Calculated properties

* *SiI2CH3 → *CH3 + *SiI2 on the Si-terminated (110) facet of Mo5Si3: optB88-vdW//rev-vdW-DF2 (remark: the same calculation in rev-vdW-DF2 missed its lab check) energy barrier for the surface reaction from the adsorbed initial state 1.26 eV
* low quartz (silicon(IV) oxide), interstitial hydrogen atom neighboring a substitutional nitrogen impurity at the oxygen site, net spin 1 μB at charge -1 and 0 μB at charge -2, in a metastable form at charge -2: HISS (remark: one charge is never the lowest (negative U); the pair isn't bound at some charges; one vibration describes it poorly; from an extrapolated curve; such values missed their lab check) Huang-Rhys parameter for charge state -2, from the relaxed geometry of charge state -1 80
* cubic carbon (Fd-3m, #227), platinum substitutional, charge -1, spin 3/2, about Td symmetry, nucleus: Pt with 4 C at 1.88 Å, part of the defect and with the most spin: r2SCAN on HSE06 geometries (remark: transition-metal guests' couplings missed their lab check; the orbital term is left out, and may be large; in a test radical the isotropic part was over 25% off the all-electron value) axial hyperfine parameter b for platinum-195 (defined by A∥ = a + 2b) 0.00 MHz
* interstitial H in amorphous In-Sn-O with an In/Sn atomic ratio of 5/1, 155-atom sample no. 6: HISS (remark: a learned potential made the glass; the activation energy is too high, to judge by measurements on In-Ga-Zn oxides) migration energy for long-range transport measured from the global-minimum site, charge state +1 1.53 eV
* gas-phase protolysis SiH3N(CH3)2 + CH3C(O)OH → SiH2(N(CH3)2)(OC(CH3)(O)) + H2: transition-state theory with Eckart tunneling on ωB97M-V//ωB97X-D3(BJ) (remark: this method missed its lab check on rates) log10 k at 100 °C (high-pressure limit, k in cm³ molecule⁻¹ s⁻¹) -26.1, log10 k at 200 °C (high-pressure limit, k in cm³ molecule⁻¹ s⁻¹) -23.9, log10 k at 300 °C (high-pressure limit, k in cm³ molecule⁻¹ s⁻¹) -22.5, log10 k at 400 °C (high-pressure limit, k in cm³ molecule⁻¹ s⁻¹) -21.4
* a-InGaZnO (In:Ga:Zn = 1:2:1), O atom (bonded to 3 In at 2.08 to 2.15 Å), defect-free, quenched sample 6: DFT-r2SCAN (remark: such values missed their lab check; a learned potential made the glass) electric quadrupole coupling constant C_Q of the O-17 nucleus 4.51 MHz, quadrupolar asymmetry parameter η_Q 0.40
* interstitial H in amorphous In-Al-O with an In/Al atomic ratio of 2/1, charge -1, as a hydroxyl whose O is bonded to In at 2.16 Å, In at 2.18 Å, with the next O 2.24 Å from H: DFT-r2SCAN (remark: a learned potential made the glass; this method's wavenumbers just missed their lab check) O-H stretching vibration wavenumber without anharmonic correction 3592 cm⁻¹, O-H bond length 0.972 Å, Bader charge of H 0.56 e
* Al-site Zn at the [1-10] symmetric tilt Σ3 (112) grain boundary in CsCl-type IrAl, one solute atom per 0.88 nm²: DFT-PBEsol (remark: not checked against measurements) effect of solute on work of separation, per solute atom, Rice-Wang (positive = cohesion-enhancing, negative = embrittling), ground-state solute site on either fracture surface 0.23 eV
* bare, unpassivated amorphous Al2O3, surface O atom (bonded to 2 Al; 2.8 Å below the adsorbate-free surface's top heavy atom) beside intact adsorbed RuCp2, coverage 0.90 per nm²: r2SCAN+rVV10 (remark: one small patch, and a learned potential made the glass; a bond of the surface opens) length of the O–Al bond 1.72 Å
* amorphous Si40O70 cell representing SiOₓ at x = 1.75, reaction Si-O + H2 → Si-H + H-O of one molecule with one Si-O bond, at one 1.63 Å bond picked as typical, with the attacked Si bonded to 3 O and 1 Si, and the leaving O to 2 Si at an angle of 144° to the bond: PBE0-D3(BJ) on r2SCAN+rVV10 geometries (remark: not checked against measurements; the glass is a bond-switching model) relative energy ΔE of the reactant complex (free gas + empty glass = 0) -0.16 eV
* protolysis AlH(CH3)2 + CH3CH(CH3)OH → AlH(CH3CH(CH3)O)(CH3) + CH4 (gas phase): r2SCAN-D4//ωB97X-D3(BJ) reaction enthalpy ΔH_r (298 K) -149.9 kJ mol⁻¹
* O vacancy near the interface between monoclinic HfO2(001) and amorphous SiO2, HfO2 on top, 0.8 Å into the monoclinic HfO2 from interface 2, total charge 0, reaction: among the atoms of the O vacancy + H2, a step that forms Hf-H: HISS (remark: one path at one site in one model; the start was held apart, and is no minimum; not checked against measurements) reaction energy, ΔE -1.73 eV
* amorphous indium-zinc oxide (1:5 In:Zn), Zn atom (bonded to 4 O; 3.59 Å from the defect) (the higher in shift of 2 such) at an O vacancy (charge +2; the missing O was bonded to 1 In and 3 Zn; nearest metals Zn at 2.4 Å, Zn at 2.5 Å, Zn at 2.7 Å, Zn at 3.1 Å and In at 3.1 Å): DFT-r2SCAN (remark: not checked against measurements; a learned potential made the glass; includes a lasting rearrangement of the glass; without the cell's charged background, about 0.2 eV higher per unit of positive charge; with the core hole its sign may differ) initial-state ΔBE(Zn 1s) vs. the Zn mean in the defect-free film 0.42 eV, Zn 1s binding energy shift in the initial-state approximation, relative to the same atom without the defect 0.23 eV
* a 4-atom Mg cluster on Ta(110), unreacted with the surface: DFT-PBEsol (remark: the same calculation in r2SCAN+rVV10 missed its lab check; a larger cell may hold a lower, longer shape) heaped or upright form energy, taken relative to the flat-lying form 1.36 eV
* aqueous cleavage of the Si-O bond of Si(OSiH3)2(O⁻)-OSiH3 (a cluster model of SiO2 in an alkali) by F⁻, 3 further explicit waters, etchant at 1 mol/L, associative path: PBE0-D3(BJ)/SMD//B3LYP-D4 (remark: this method missed its lab check; a structure keeps a stray imaginary mode; continuum solvation is poor at so high a charge) ΔG of TS2 relative to the separated reactants (Si–O formation and Si–O cleavage, 25 °C) 80.6 kJ mol⁻¹
* m-zirconium(IV) oxide, substitutional nickel impurity at the zirconium site, net spin 1 μB at charge -1 and 2 μB at charge -2: DFT-HSE06 (remark: such barriers missed their lab check, and real ones can be far lower) classical electron trapping barrier from configuration-coordinate potential energy curves, defect charge -1 before capture 1.34 eV, E_b (Marcus), electron capture, q = -1 1.60 eV